First-principles data

vacant O site near the junction of SiO₂ with the (111) surface of Si, 2-coordinated site (all Si) in amorphous SiO₂, 3.8 Å away from interface 2; HSE06 (remark: one site in one model; this method missed its lab check); isotropic Si-29 hyperfine coupling constant of the atom with the largest spin density, charge state +1: -1207.1 MHz
C vacancy close to the SiO₂/4H-SiC interface, SiO₂ covering both polar faces of the 4H-SiC, in 4H-SiC at a depth of 6.4 Å from its Si-face (0001) interface with SiO₂ (no. 1), 4 Si in the site's first shell; HSE06 (remark: one site in one model; this method missed its lab check); isotropic Si-29 hyperfine coupling constant of the atom with the largest spin density, charge state -1: -320.2 MHz
H_i near the SiO₂/Si₀.₇₅Ge₀.₂₅(001) interface, Si₀.₇₅Ge₀.₂₅ strained to Si, host a-SiO₂, depth from interface 2: 1.9 Å, bonded neighbors: 1 O at q = +1, 1 Si at q = -1; HSE06 (remark: one site in one model; the H stays a proton, with its electrons on the stack's own atoms; this method missed its lab check); isotropic Si-29 hyperfine coupling constant of the atom with the largest spin density, charge state 0: -282.5 MHz